We ran r2SCAN on GaMg$_{2}$SbN$_{4}$ (space group Pmn2$_{1}$) and found that its size of the Ga NMR quadrupolar coupling C$_{Q}$ is 6.02 MHz, its max. NQR freq. (Ga) is 3.07 MHz, its V$_{zz}$(Sb) is 2.76 ×10²¹ V/m², its η of the EFG at Sb is 0.82, its size of the Sb NMR quadrupolar coupling C$_{Q}$ is 36.2 MHz and its max. NQR freq. (Sb) is 9.86 MHz.

When AlCo$_{28}$ (space group I$\bar{4}$3m) is calculated with r2SCAN, the bulk elastic modulus is 216 GPa.

We ran r2SCAN on AlPdY$_{2}$ (space group P4/mmm) and found that its formation energy is -0.63 eV per atom.

When Ta$_{2}$TiMg$_{2}$O$_{8}$ (space group C2/c) is calculated with r2SCAN+U, the V$_{zz}$(Mg) is 1.58 ×10²¹ V/m², the η of the EFG at Mg is 0.58, the size of the Mg NMR quadrupolar coupling C$_{Q}$ is 7.60 MHz, the max. NQR freq. (Mg) is 2.16 MHz, the V$_{zz}$(Ti) is 5.04 ×10²¹ V/m² and the η of the EFG at Ti is 0.69.

We ran HSE06 on Bi2FeTiO6 (space group No. 1) and found that its theoretical band gap is 2.24 eV.

We ran r2SCAN+SOC on Fe$_{8}$WSc$_{3}$ (space group R3m) and found that its magneto-crystalline anisotropy energy density K$_{MCA}$ is 1.97 MJ/m³, its MCA energy is 0.26 meV per magnetic atom, its μ₀H_K is 4.8 T, its hardness parameter κ is 1.54, its theoretical limit of the magnetic energy product (BH)_max is 208 kJ/m³ and its μ₀M_spin is 1.02 T.

When InRh$_{4}$Ca$_{2}$Ge$_{3}$ (space group P$\bar{4}$m2) is calculated with r2SCAN, the mean net atomic charge of Ca from Bader analysis is 1.44 e, the mean net atomic charge of Rh from Bader analysis is -0.85 e, the mean net atomic charge of In from Bader analysis is 0.46 e and the mean net atomic charge of Ge from Bader analysis is 0.01 e.

We ran r2SCAN+rVV10 on Bi$_{2}$AuPtSr (space group P2$_{1}$/m) and found that its interband part of Im ε(ω) at a photon energy of 0.5 eV is 65, its interband part of Im ε(ω) at a photon energy of 0.75 eV is 42, its interband part of Im ε(ω) at a photon energy of 1 eV is 30, its interband part of Im ε(ω) at a photon energy of 1.25 eV is 22, its interband part of Im ε(ω) at a photon energy of 1.5 eV is 20 and its interband part of Im ε(ω) at a photon energy of 2 eV is 15.